First-principles data

clean (0001) surface of β-Si3N4, surface N atom (bonded to N and Si; 0.6 Å above the adsorbate-free surface's top heavy atom) beside reacted O3 (split into O (on Si) and O2 (on N and Si)), 0.67 nm⁻² coverage
functional: PBEsol ΔSCF on r2SCAN+rVV10 geometries
remark: its lab check passed, but had no case like this; the surface is metastable, as it has a lower form; other products may be lower; less sure, as electrons probably drifted into a level that the hole pulls down
nitrogen 1s ionisation energy referred to the adsorbate-free surface's vacuum level after calibration against a single measured line: 403.68 eV
N 1s core-level shift with respect to the substrate line: 0.87 eV

hydroxylated monoclinic HfO2(-111), with 2.3 terminal OH and 2.3 bridging OH per nm², N atom (in C6H18HfN3O3; bonded to 2 C and Hf) of the adsorbed product of the step O-Hf(NMe2)3* + O3 → O-Hf(NMe2)2(NMeCH2-OOOH)* (earlier: Hf(NMe2)4 binds at O-H and loses NMe2 as HNMe2), coverage 0.76 per nm²
functional: PBEsol ΔSCF on r2SCAN+rVV10 geometries
remark: its lab check passed, but had no case like this; the product may have lower forms
nitrogen 1s ionisation energy referred to the adsorbate-free surface's vacuum level after calibration against a single measured line: 402.55 eV

(101) surface of α-cristobalite SiO2 with a single-silanol density of 4.9 nm⁻², N atom (in C6H20GeHfN3O3; bonded to 2 C and Hf; one of 3 alike) of the adsorbed product of the step Ge-O-H* + Hf(NMe2)4 → Ge-O-Hf(NMe2)3* + HNMe2 (earlier: GeCl4 binds at O-H and loses Cl as HCl, then H2O replaces the grafted group's Cl with OH, releasing HCl (three times)), 0.61 nm⁻² coverage
functional: PBEsol ΔSCF on r2SCAN+rVV10 geometries
remark: its lab check passed, but had no case like this; the product may have lower forms
nitrogen 1s ionisation energy referred to the adsorbate-free surface's vacuum level after calibration against a single measured line: 403.08 eV

pristine ruthenium (0001) substrate, N atom (bonded to H and 2 Si) of intact adsorbed SiMe3(NHSiMe3), 0.99 nm⁻² coverage
functional: r2SCAN ΔSCF on r2SCAN+rVV10 geometries
remark: its lab check passed, but had no case like this; at best metastable, as a reacted form is lower
BE(N 1s) relative to the Fermi edge with single-line experimental calibration: 397.43 eV

TiN(001)/monoclinic ZrO2(010)/TiN(001) capacitor with excess oxygen (5.5 atoms/nm²), N atom (bonded to 1 C at 1.34 Å and 4 Ti at 2.06 to 2.20 Å; bonded to the added C; in the electrode's outer plane) at C on O's site (0.8 Å outside the electrode's outer plane) in a stack
functional: LAK ΔSCF on r2SCAN geometries
remark: atoms' shifts narrowly missed their lab check; one small model of the interface; includes a wider rearrangement of the stack; atoms move off their sites
N 1s XPS peak position in binding energy (E_F = 0, calibrated to one measured peak): 397.46 eV
N 1s binding energy shift with respect to the average peak position within the electrode without the defect: 0.34 eV

bare a-InGaZnO4 surface, N atom (bonded to 2 C and Si) of intact adsorbed SiH(NMe2)3, 0.86 nm⁻² coverage
functional: PBEsol ΔSCF on r2SCAN+rVV10 geometries
remark: its lab check passed, but had no case like this; one small patch, and a learned potential made the glass; at best metastable, as a reacted form is lower; a bond of the surface opens
nitrogen 1s ionisation energy referred to the adsorbate-free surface's vacuum level after calibration against a single measured line: 404.22 eV

gaseous triethylamine (NEt3), N atom (bonded to 3 C), isolated molecule
functional: PBEsol ΔSCF on r2SCAN+rVV10 geometries
N 1s binding energy (referenced to the vacuum level, calibrated to one measured line): 404.34 eV
N 1s CLS relative to N coordinated to 3 H in an isolated NH3 molecule: -1.18 eV

GaN(10-10), with one NH2 on each top Ga and one H on each top N, surface N atom (bonded to H and Ga, and to Si of the adsorbate; accepting an H bond from N, donating an H bond to N; 0.1 Å above the adsorbate-free surface's top heavy atom) beside the adsorbed product of the step N-H* + SiMe3(NMe2) → N-SiMe3* + HNMe2, coverage 1.01 per nm²
functional: r2SCAN ΔSCF on r2SCAN+rVV10 geometries
remark: its lab check passed, but had no case like this; the product may have lower forms
nitrogen 1s ionisation energy referred to the adsorbate-free surface's vacuum level after calibration against a single measured line: 401.30 eV
N 1s core-level shift with respect to the substrate line: 0.23 eV
initial-state part of BE(N 1s) − BE(substrate N 1s): -0.73 eV
screening component of the substrate-referenced nitrogen 1s binding-energy shift: 0.96 eV

surface-hydroxylated (0001) α-Al2O3 (areal density of bridging OH = 15.3 nm⁻²), N atom (in NH2; bonded to 2 H, and to O of the surface; accepting an H bond from O) of reacted NH (turned into NH2 (with H from the slab, on O)), 0.73 nm⁻² coverage
functional: r2SCAN ΔSCF on r2SCAN+rVV10 geometries
remark: other products may be lower
nitrogen 1s ionisation energy referred to the adsorbate-free surface's vacuum level after calibration against a single measured line: 404.53 eV

Si(100)-(2×1), with one H on each dimer atom, N atom (in C2H6N; bonded to 2 C, and to Si of the surface) of the adsorbed product of the step Si-H* + HfCp(NMe2)3 → Si-NMe2* + HfH(C5H5)(NMe2)2, coverage 0.85 per nm²
functional: r2SCAN ΔSCF on r2SCAN+rVV10 geometries
remark: the product may have lower forms
nitrogen 1s ionisation energy referred to the adsorbate-free surface's vacuum level after calibration against a single measured line: 402.85 eV